Simulation summary

compound & system & method & remark & result \\
\hline
RhAl (CsCl prototype), Σ5 (310)[001] symmetric tilt GB, Mg on Rh site & solute concentration at the boundary of 1 atom/0.84 nm² & RPBE & not checked against measurements & solute-induced change in the work of separation per solute atom in the Rice-Wang model, lowest-energy site on either fracture surface (negative = embrittling) -1.79 eV \\
O at the fcc Ir Σ5 (310)[001] symmetric tilt GB & solute concentration at the boundary of 1 atom/0.94 nm² & PBEsol & only its sign in r2SCAN was checked against measurements & solute-induced change in the work of separation per solute atom in the Rice-Wang model, lowest-energy site on either fracture surface (negative = embrittling) -2.91 eV \\
Ga solute atom at the [11̄0]-axis Σ3 symmetric tilt CSL boundary on the (112) plane of bcc Mo & solute concentration at the boundary of 1 atom/0.73 nm² & r2SCAN & only its sign was checked against measurements & solute-induced change in the work of separation per solute atom in the Rice-Wang model, lowest-energy site on either fracture surface (negative = embrittling) -1.22 eV; areal change in separation energy caused by the solute, for the most favorable site on either fracture surface -0.27 J m⁻² \\
beryllium segregated at the Mo(001)∥TiN(001) coincidence interface & 0.79 nm² of interface per solute atom, surface cell ratio 8:9, relative rotation 45°, residual TiN strain -0.7% / -0.7% & PBEsol & the same calculation in r2SCAN missed its lab check; an idealized interface, with no sites tried inside the TiN & Rice-Wang change in cleavage work per impurity atom (negative when embrittling), impurity left on the TiN side of the cleaved interface 3.29 eV \\
Si segregated to the coincidence interface between Rh(111) and Ti(0001) & 1 solute per 1.00 nm², 16:13 surface unit cell match, twist angle 13.9°, Ti strain 1.6% and 1.6% & r2SCAN & this method missed its lab check; an idealized interface, with no sites tried inside the Ti; a lower structure may exist; the conductor would break within itself first & Rice-Wang change in cleavage work per impurity atom (negative when embrittling), impurity left on the Ti side of the cleaved interface 1.14 eV; ΔW_sep (solute on the Ti fracture surface) 0.18 J m⁻² \\
W at the Ir(111)/TiN(001) coincidence interface & 1.02 nm² of interface per solute atom, surface cell ratio 16:11, relative rotation 4.3°, residual TiN strain 3.6% / 0.3% & PBEsol & the same calculation in r2SCAN missed its lab check; an idealized interface, with no sites tried inside the TiN & Rice-Wang change in cleavage work per impurity atom (negative when embrittling), impurity left on the Ir side of the cleaved interface -0.12 eV \\
S solute at the (101̄3)[12̄10] symmetrical tilt grain boundary in hcp Ru & solute concentration at the boundary of 1 atom/0.67 nm² & r2SCAN & only its sign was checked against measurements; the host has moments that may be an artifact & solute-induced change in the work of separation per solute atom in the Rice-Wang model, lowest-energy site on either fracture surface (negative = embrittling) -3.54 eV; areal change in separation energy caused by the solute, for the most favorable site on either fracture surface -0.85 J m⁻² \\
W on the Ru site at the coincidence interface between RuAl(110) and O-terminated α-quartz SiO₂(0001) & 1.26 nm² of interface per solute atom, surface cell ratio 10:6, relative rotation 0°, residual SiO₂ strain 1.1% / -1% & PBEsol & the same calculation in r2SCAN missed its lab check; an idealized interface, with no sites tried inside the SiO2; the partner has distorted; the interface was relaxed in a higher electronic state; the conductor would break within itself first; the fracture surfaces are metastable; the bare oxygen-rich face may have a lower form & Rice-Wang change in cleavage work per impurity atom (negative when embrittling), impurity left on the RuAl side of the cleaved interface 0.25 eV \\
Zr-doped Σ19(331)[11̄0] symmetric tilt GB of fcc Cu & solute concentration at the boundary of 1 atom/1.11 nm² & r2SCAN & only its sign was checked against measurements & solute-induced change in the work of separation per solute atom in the Rice-Wang model, lowest-energy site on either fracture surface (negative = embrittling) 0.20 eV; areal change in separation energy caused by the solute, for the most favorable site on either fracture surface 0.03 J m⁻² \\
Cu substituting for Al at the coincidence interface of NiAl(110) with Si-terminated 3C-SiC(111) & one solute atom per 1.16 nm², matched at 10:14 surface cells, rotated by 10.9°, SiC strained by 1.4% and -0.6% & RPBE & the same calculation in r2SCAN missed its lab check; an idealized interface, with no sites tried inside the SiC & Rice-Wang change in cleavage work per impurity atom (negative when embrittling), impurity left on the NiAl side of the cleaved interface 0.35 eV \\
In substituted for Al at the (211) twin boundary of θ-phase CuAl₂ & solute concentration at the boundary of 1 atom/0.74 nm² & PBEsol & not checked against measurements & Rice-Wang strengthening energy per solute atom (positive = strengthening, negative = embrittling), solute left at its as-cleaved site -0.25 eV \\
Cu interstitial at the (112̄2) twin boundary in WC-type TaN & solute concentration at the boundary of 1 atom/0.84 nm² & PBEsol & not checked against measurements & solute-induced change in the work of separation per solute atom in the Rice-Wang model, lowest-energy site on either fracture surface (negative = embrittling) 0.20 eV \\
W replacing Si at the Σ9 (221) symmetric tilt grain boundary about [11̄0] in fluorite-type CoSi₂ & solute concentration at the boundary of 1 atom/1.27 nm² & RPBE & not checked against measurements & solute-induced change in the work of separation per solute atom in the Rice-Wang model, lowest-energy site on either fracture surface (negative = embrittling) 0.58 eV \\
Sb replacing Si at the (103)[010] STGB in C11b MoSi₂ & solute concentration at the boundary of 1 atom/0.99 nm² & PBEsol & not checked against measurements & solute-induced change in the work of separation per solute atom in the Rice-Wang model, lowest-energy site on either fracture surface (negative = embrittling) -2.28 eV \\
Cu solute atom at the [11̄0]-axis Σ3 symmetric tilt CSL boundary on the (111) plane of bcc W & solute concentration at the boundary of 1 atom/0.70 nm² & r2SCAN & only its sign was checked against measurements & solute-induced change in the work of separation per solute atom in the Rice-Wang model, lowest-energy site on either fracture surface (negative = embrittling) -0.50 eV; areal change in separation energy caused by the solute, for the most favorable site on either fracture surface -0.12 J m⁻² \\
substitutional Mg on Si sites at the (113) twin boundary of C54-TiSi₂ & boundary solute density of one atom per 0.72 nm², a, b and c assigned from shortest to longest axis & RPBE & not checked against measurements; the fracture surfaces are metastable & Rice-Wang strengthening energy per solute atom (positive = strengthening, negative = embrittling), solute left at its as-cleaved site -0.24 eV \\
Mn at the Ru(0001)/TiN(001) coincidence interface & 1.01 nm² of interface per solute atom, surface cell ratio 16:11, relative rotation 4.3°, residual TiN strain 3.1% / -0.2% & RPBE & the same calculation in r2SCAN missed its lab check; an idealized interface, with no sites tried inside the TiN & Rice-Wang change in cleavage work per impurity atom (negative when embrittling), impurity left on the TiN side of the cleaved interface 2.50 eV \\
substitutional As on a Si site at the tetragonal MoSi₂(110)/bcc Ta(110) coincidence interface & 1 solute per 1.06 nm², 3:7 surface unit cell match, twist angle 24.7°, Ta strain 1.4% and -3.1% & r2SCAN & this method missed its lab check; an idealized interface, with no sites tried inside the Ta; the conductor would break within itself first & Rice-Wang change in cleavage work per impurity atom (negative when embrittling), impurity left on the Ta side of the cleaved interface -1.73 eV; ΔW_sep (solute on the Ta fracture surface) -0.26 J m⁻² \\
interstitial B at the coincidence interface of Si-terminated CoSi2(111) with β-Si3N4(0001) & one solute atom per 0.49 nm², matched at 4:1 surface cells, rotated by 0°, Si3N4 strained by -1.2% and -1.2% & PBEsol & the same calculation in r2SCAN missed its lab check; an idealized interface, with no sites tried inside the Si3N4; it's nearly two separate defects in one place; depends on the coverage, as the cell is narrow; the fracture surfaces are metastable; holds only for this coverage, as the guest rebuilds the face; includes a transfer of charge that parted faces wouldn't have & Rice-Wang change in cleavage work per impurity atom (negative when embrittling), impurity left on the Si₃N₄ side of the cleaved interface -1.97 eV \\
Mo segregant at the N-terminated Rh(111)/WC-type TaN(0001) coincidence interface & 1.00 nm² of interface per solute atom, surface cell ratio 16:13, relative rotation 13.9°, residual TaN strain 1.5% / 1.5% & RPBE & the same calculation in r2SCAN missed its lab check; an idealized interface, with no sites tried inside the TaN; the fracture surfaces are metastable & Rice-Wang change in cleavage work per impurity atom (negative when embrittling), impurity left on the TaN side of the cleaved interface 0.53 eV \\
Mg on the Al site at the Σ11 (113)[11̄0] symmetric tilt grain boundary in L1_2 Al₃Sc & solute concentration at the boundary of 1 atom/1.11 nm² & RPBE & not checked against measurements & solute-induced change in the work of separation per solute atom in the Rice-Wang model, lowest-energy site on either fracture surface (negative = embrittling) -0.42 eV \\